Computed values

DFT (PBEsol) predicts that Ag₃In₃Sn₂ (#25) (remark: doubtful: it includes the strain energy of another functional's geometry) has an E_form of 0.06 eV atom⁻¹. WC gives ScYN2 (P4/mmm) an E_form of -2.14 eV atom⁻¹. DFT-LDA predicts that ScInBN3 (C2/m) has an E_form of -0.61 eV atom⁻¹. PBE+D3 gives Cu₂Cd₃Sn₃O₈ (#5) (remark: doubtful: it includes the strain energy of another functional's geometry) an E_form of -1.03 eV atom⁻¹. r2SCAN+rVV10 gives ZrSn₂S₃Se₃ (#8) an E_form of -0.86 eV atom⁻¹. DFT (PBEsol) predicts that Ca₂Ge (dicalcium germanide) (#194) has an E_form of -0.60 eV atom⁻¹. BLYP predicts that ordered Sc₀.₆Ga₀.₄N (#139) (remark: doubtful: it includes the strain energy of another functional's geometry) has an E_form of -1.22 eV atom⁻¹. SevenNet-0 (machine-learned potential) predicts that Au₅Ag₆In₃ (#156) has an E_form of 0.01 eV atom⁻¹.